DFT results

Within ωB97M-V//ωB97X-D3(BJ), the gas-phase dissociative electron attachment e⁻ + Hf(SH)2 → Hf(SH) + SH⁻ (remark: not checked against measurements) is found to have a thermochemical threshold at 0 K of 1.81 eV.
Within rev-vdW-DF2//r2SCAN+rVV10, tetraisopropoxohafnium adsorbed on a full inhibitor layer of acetylacetone (enol) (bound by Hacac → C5H7O2* + ½ H2; 2.7 per nm²) on bare W(110) (1.48 nm² cell) (remark: not checked against measurements) is found to have an energy change on adsorption of the intact molecule (negative if bound) of -0.75 eV.
the gas-phase dissociation TaCl4(StBu) → TaCl4 + StBu was studied in PBE0-D3(BJ)//ωB97X-D3(BJ) (remark: not checked against measurements), where its energy required to break the bond at T = 0 K equals 2.75 eV.
Within PBEsol on HSE06 geometries, B on Si's site next to interstitial Mn in diamond cubic Si [Fd-3m] (charge 0, spin 2, about Cs symmetry, nucleus: Si with 4 Si at 2.36 to 2.41 Å and 1 Mn at 2.76 Å, 2.76 Å from the atom with the most spin) (remark: the isotropic part lacks core polarization) is found to have an isotropic ²⁹Si hyperfine parameter A$_{iso}$ of -4.58 MHz and a ²⁹Si dipolar hyperfine coupling T (A∥ = a$_{iso}$ + 2T) of -1.72 MHz.
Within r2SCAN ΔSCF, a Ga atom (neighbours O at 1.80, 1.80, 1.85 and 1.91 Å; nearest metal Zn at 2.98 Å; 2.42 Å from the defect) at interstitial H (charge +1; as a hydroxyl; nearest metals Ga at 2.4 Å, Zn at 2.5 Å, Ga at 3.2 Å, In at 3.3 Å and In at 3.6 Å) in amorphous In-Ga-Zn oxide (In:Ga:Zn = 1:1:2) (remark: not checked against measurements; a learned potential made the glass; without the cell's charged background, about 0.2 eV higher per unit of positive charge) is found to have a Ga 2p core-level binding energy shift relative to the Ga average in the defect-free film of 0.17 eV.
Within binary-encounter-Bethe (BEB) theory on Hartree-Fock orbitals with an ωB97M-V threshold, gaseous GeCl3(NEt2) (name: trichloro(diethylamino)germane) (remark: not checked against measurements) is found to have a peak total electron-impact ionisation cross-section of 23.8 Å² and an electron ionization (EI) cross-section peak energy of 74 eV.
Within rev-vdW-DF2 on r2SCAN+rVV10 geometries, the reaction Si-N + H2 → Si-H + H-N of one molecule with one Si-N bond in Si$_{36}$N$_{22}$C$_{28}$H$_{54}$ model of a-SiCN:H at 39 at% H (one representative 1.78 Å bond, attacked Si coordinated by 3 N and 1 C, leaving N by 3 Si at 120° and 125° to that bond) (remark: not checked against measurements; the glass is a bond-switching model) is found to have an encounter complex energy relative to the infinitely separated molecule and glass of -0.07 eV.
(3-aminopropyl)triethoxysilane adsorbed on hydroxylated anatase TiO2(001), with 4.7 terminal OH per nm² (molecular adsorption, coverage 0.78 nm⁻²) was studied in rev-vdW-DF2//r2SCAN+rVV10 (remark: not checked against measurements; the real surface's reconstruction is left out), where its E$_{ad}$ (negative values indicate attraction to the surface) equals -1.66 eV.
Within optB86b-vdW on r2SCAN geometries, Ru dissolved in tantalum metal [P4$_2$/mnm] (remark: the same calculation in r2SCAN missed its lab check) is found to have an equilibrium activation energy for diffusion by the interstitial mechanism, relative to its most stable site of 4.21 eV.
the wet-etch step in which HF in water breaks the SiHF-Si bond on a Si(100)-like edge of the H-capped Si10 cage (plus 3 explicit H2O, etchant conc. 1 M, proceeding associatively) was studied in r2SCAN-D4/SMD//B3LYP-D4 (remark: this method missed its lab check; B3LYP-D4 and ωB97M-V disagree, so the saddle may be misplaced), where its overall free-energy barrier ΔG‡ (25 °C, largest climb from the reactants or any earlier minimum) equals 72.7 kJ/mol and its common logarithm of the transition-state theory (TST) rate per bond per second in 1 molar etchant at 25 °C equals 0.0.
The etch step (*O)3Si(CH3) + HF(g) + NH3(g) → (*O)3SiF + CH4(g) + NH3(g) (HF replacing CH3, with NH3 as the proton's relay) on a-SiO$_2$ surface at a coverage of 4.1 Si-CH$_3$ nm⁻² (Si center with bond distances of 1.61, 1.64 and 1.66 Å to O and 1.84 Å to C before reaction, 1.84 Å bond cleaved, 1.45 nm² simulation cell) was studied in r2SCAN+rVV10 (remark: not checked against measurements; may include the release of crowding strain; one patch of a glass that a learned potential made; one site of one small amorphous model), where its reaction energy from separated reactants to separated products equals -1.71 eV, its energy change on forming the adsorbed products from the separated reactants equals -2.02 eV and its total desorption energy of the two gaseous products equals 0.31 eV.
Within r²SCAN, an O atom (bonded to 1 In, 1 Ga and 2 Zn; 3.83 Å from the defect) at an O vacancy holding two H (charge +2; as one H on metal and a hydroxyl; the missing O was bonded to 1 Ga and 3 Zn; nearest metals Zn at 1.8 Å, Zn at 1.9 Å, Zn at 2.7 Å, Ga at 3.1 Å and In at 3.4 Å) in amorphous InGaZnO$_4$ (a-InGaZnO$_4$) (remark: such values missed their lab check; a learned potential made the glass) is found to have a ¹⁷O quadrupolar coupling constant C_Q of 3.66 MHz and an asymmetry parameter of the nuclear quadrupole interaction of 0.22.
Carbon-site scandium in 3C-silicon carbide (charge state +1, off-site Sc (interstitial–vacancy-like), free-carrier scattering neglected, defect concentration 1×10²⁰ cm⁻³, 300 K, RTA) was studied in r2SCAN + T-matrix and Boltzmann transport (remark: this method missed its lab check on dopants that give free carriers; the defect's scattering is probably a little low; may not be converged in the phonon mesh), where its phonon frequency at 50% thermal conductivity accumulation equals 1.9 THz and its phonon mean free path (MFP) at which cumulative κ reaches 50% of the total equals 4300 nm.
the reaction AlH(CH3)2Cl* → AlH(CH3)2* + Cl* on Al/Co-terminated CoAl(110) was studied in RPBE//rev-vdW-DF2 (remark: no saddle, as the path falls straight to the products; further bonds break past the saddle; the top lies below the separated reactants or products), where its E$_{max}$(proposed path) − E(adsorbed reactant) equals -0.03 eV.
Within r2SCAN+rVV10//rev-vdW-DF2, Pt$_5$P$_2$ [C2/c] (remark: not checked against measurements) is found to have a harmonic Gibbs free energy of formation at 200 °C from solid Pt and black phosphorus of -0.430 eV/atom, a harmonic Gibbs free energy of formation at 300 °C from solid Pt and black phosphorus of -0.429 eV/atom and a harmonic Gibbs free energy of formation at 400 °C from solid Pt and black phosphorus of -0.428 eV/atom.
the tetragonal P42/nmc phase of HfO$_2$ with Y (6.25% of cation sites) and Ti (3.12% of cation sites), charge-balanced by vacancies on 1.56% of the O sublattice (zero pressure, one Hf$_{29}$Y$_2$TiO$_{63}$ SQS) was studied in r2SCAN+rVV10 (remark: not checked against measurements), where its Hill bulk modulus, B$_H$ equals 201 GPa and its arithmetic mean of the Voigt and Reuss shear moduli equals 60 GPa.